formula; space group; system; functional; remark; result
monoclinic ordered Zn0.4Hg0.6Se0.2Te0.8; C2, monoclinic; -; GW (G0W0@HSE06); -; calculated band gap 0.77 eV
tetragonal AuPdSn4; P4/mmm, tetragonal; Cd_{Sn} center, 25% Cd doping; hybrid DFT (HSE06); -; density of states within about 0.4 eV of the Fermi level 0.312 states/eV per atom
rhombohedral B2CV6; R-3, rhombohedral; -; SCAN; -; density of states within about 0.4 eV of the Fermi level 0.712 states/eV per atom
tetragonal Ru2SnU2; P4/mbm, tetragonal; (100) surface plane, t_film = 11.2 Å; DFT (r2SCAN); -; "mean distance to the nearest neighbour 2.696 Å; distance between the film's outermost nuclei 9.547 Å; shortest distance between two atoms 2.623 Å"
monoclinic ordered Sn0.5GeSi3.5C; Cm, monoclinic; -; WC; doubtful: it includes the strain energy of another functional's geometry; energy of mixing from SnGe4Si7 and SnC4Si7 in the Cm structure 42.64 meV/atom
MnTe2; P-3m1; Fe substituting for Mn, 1 in 9; rVV10; -; substitution energy 0.61 eV
MgSc3Zn; -; slab cut parallel to the (010) plane, ~10 Å slab cut parallel to the {001} planes of the tetragonal parent structure; DFT-PBEsol; -; work function 3.26 eV
RbMgBO3; P213; neutral Li interstitial, 24-atom cell; HSE12s; -; "calculated widest gap near the Fermi level 4.761 eV; calculated gap between filled and empty levels 0.906 eV; net spin moment of the cell 1 μB; largest spin moment on one atom 0.093 μB"
ZrS2I2; P-1; sheet, 1 layer; PET-OMAD-S+D3(BJ) (machine-learned potential); -; cleavage energy 0.43 J/m²
trigonal In5PdY3; P31m, trigonal; neutral In_{Y} center, 27-atom supercell, referenced to the pure elements; PET-OMAD-S (machine-learned potential); -; defect formation energy 1.94 eV
tetragonal F2OSb2Sr2Zr2; I4/mmm, tetragonal; (100) surface plane, t_film = 6.5 Å; BLYP; -; work function 2.03 eV
monoclinic Ga5InSSe5; Cm, monoclinic; -; r²SCAN+D3(BJ); -; volume 24.8 Å³ per atom
TiNbSi2As2; P4mm; V substituting for Ti, 1 in 4; AM05; -; density of states within about 0.4 eV of the Fermi level 0.304 states/eV per atom
tetragonal CoFe8; I4/mmm, tetragonal; (110) surface plane, t_film = 11.9 Å; PBEsol+DMFT; -; calculated band gap 0.00 eV
orthorhombic NO3Y8; C222, orthorhombic; -; DFT (LDA); doubtful: it includes the strain energy of another functional's geometry; energy of formation -2.04 eV per atom
rhombohedral Co2Si3V; R3m, rhombohedral; Mn_{Co} center (next to 5 Si and 3 V), 1 in every 8 substituted; AM05; -; density of states within about 0.4 eV of the Fermi level 0.640 states/eV per atom